HISS gives near-interface C_O in an a-SiO2/a-InGaZnO4 stack (2.5 Å into the amorphous InGaZnO4 from interface 2) (remark: one site in one model; one charge is only metastable; the glass itself may hold the carrier; includes a wider rearrangement of the stack; its depth differs with its charge; the same calculation in HSE06 missed its lab check) a (+2/+1) charge transition level above the VBM of amorphous InGaZnO4 of 4.06 eV.